Calculations on the surface reaction CHCHCHCHC_ads → CCHCHCHC_ads + H_ads on single-crystal Rh(111) with rev-vdW-DF2 yield a r(C···H) of the scissile bond in the transition structure of 1.50 Å, a magnitude of the imaginary frequency at the transition state in the rigid-slab approximation of 704 cm-1, a total net Bader charge of the adsorbed species in the TS geometry of -0.53 e and a ZPE correction to the forward barrier of -0.13 eV. Calculations on the reaction AlH2Cl* → AlH2* + Cl* on Al/Rh-terminated RhAl(110) with rev-vdW-DF2 yield a r(Al···Cl) of the scissile bond in the transition structure of 2.83 Å, a magnitude of the imaginary frequency at the transition state in the rigid-slab approximation of 69 cm-1, a total net Bader charge of the adsorbed species in the TS geometry of 0.19 e and a ZPE correction to the forward barrier of 0.01 eV. Calculations on interstitial O paired with Ti substituting for Mo in Mo (No. 229) (separated by 3.53 Å, 2 host atoms adjacent to both, 6 Mo around O, 108-site supercell) with RPBE on rescaled r²SCAN geometries (remark: not checked against measurements) yield a pair binding energy (positive when binding is favorable) of 0.045 eV. With transition-state theory on rev-vdW-DF2//r²SCAN+rVV10, we obtain for MoO2Br2 adsorbed on a full inhibitor layer of acetylacetone (enol) (bound by Hacac + NH2* → C5H7O2* + NH3; 3.4 per nm²) on NH$_2$/NH-terminated amorphous Si$_3$N$_4$ (4.3 NH$_2$/nm², 4.3 NH/nm²) (supercell area of 1.16 nm²) (remark: not checked against measurements; one patch of a glass that a learned potential made; the slab has a lower form; with estimated vibrations) an Arrhenius activation energy E$_a$,des for desorption of the intact molecule, T = 400 °C of 0.78 eV, a log10 of the molecular desorption rate constant in s⁻¹ at 250 °C of 9.7, a log10 of the molecular desorption rate constant in s⁻¹ at 400 °C of 11.4 and a log10 of the molecular desorption rate constant in s⁻¹ at 550 °C of 12.4. Calculations on H⁻ formation from gaseous RuHCl2 by electron-induced ion-pair dissociation, leaving RuCl2⁺ with r²SCAN-D4//ωB97X-D3(BJ) (remark: not checked against measurements) yield a thermochemical threshold E$_{th}$(0 K) of 11.20 eV. Calculations on the reaction HCO* → CO* + H* on Si-terminated tetragonal MoSi2(112) with harmonic transition-state theory on r²SCAN+rVV10//rev-vdW-DF2 (remark: the same calculation in rev-vdW-DF2 missed its lab check on barriers) yield a decadic logarithm of the forward rate coefficient in s⁻¹ at 200 °C of 2.4, a decadic logarithm of the forward rate coefficient in s⁻¹ at 300 °C of 4.5, a decadic logarithm of the forward rate coefficient in s⁻¹ at 400 °C of 6.1 and a log10 of the reverse rate constant in s⁻¹ at 300 °C, per site at unit coverages of 5.3. Calculations on the reaction C2H5* → CH3CH* + H* on N-terminated ε-TaN(10-11) with RPBE//rev-vdW-DF2 yield a barrier height from the adsorbed reactant to the transition state of 0.70 eV. Calculations on the reaction Zr* + 2 Ga(CH3)3(g) → [2 Ga in Zr's place, with 2 CH3 adsorbed]* + Zr(CH3)4(g) at a top Zr atom (originally bonded to 6 O) on uncovered monoclinic ZrO$_2$ ($\bar{1}$11) (cell area 1.33 nm²) with ωB97M-V//r²SCAN+rVV10 (remark: not checked against measurements) yield a reaction energy of the conversion of 3.39 eV. With rev-vdW-DF2, we obtain for the loss of one N(CH$_3$)$_2$ ligand from Al(N(CH$_3$)$_2$)3Cl* to form Al(N(CH$_3$)$_2$)2Cl* + N(CH$_3$)$_2$* on the Al-terminated RuAl(100) facet a r(Al···N) of the scissile bond in the transition structure of 2.93 Å, a magnitude of the imaginary frequency at the transition state in the rigid-slab approximation of 34 cm-1, a total net Bader charge of the adsorbed species in the TS geometry of -1.54 e and a ZPE correction to the forward barrier of -0.07 eV. Calculations on F on O's site in ZnInGaO4 (R3m) (ordered model, (1 Ga + 3 Zn)-coordinated O site, charge +1) with PBEsol (remark: its small supercell probably lowers the symmetry) yield a radial distance R of the 2 nearest Zn atoms from F of 2.12 Å, a spring constant along the F–Zn axis for each of the 2 nearest Zn atoms of 1.6 eV/Å², a F–Zn distance (3rd nearest Zn atom) of 2.12 Å, a F–Zn bond-stretching force constant k (3rd closest Zn atom) of 1.4 eV/Å², a nearest-neighbor F–Ga distance of 2.37 Å and a F–Ga stretching force constant for the nearest Ga atom of -1.2 eV/Å². Calculations on the reaction Si-O + HF → Si-F + H-O of one molecule with one Si-O bond in amorphous SiO2 of ordinary density, built by bond switching (at one 1.62 Å bond picked for a low transition state, with the attacked Si bonded to 4 O, and the leaving O to 2 Si at an angle of 122° to the bond, with the molecule beside it, before it reacts) with r²SCAN+rVV10 (remark: the glass is a bond-switching model) yield a Si–O distance (attacked atom to leaving atom) of 1.63 Å, a r(Si_attacked–F_molecule) of 2.94 Å, a F(molecule)–H(transferred) distance of 0.95 Å and a r(leaving O···transferred H) of 2.19 Å. With ωB97M-V//ωB97X-D3(BJ), we obtain for the gas-phase dissociation AlH(SMe)⁺ → AlH + SMe⁺ (remark: not checked against measurements) a D(0 K) of 4.64 eV.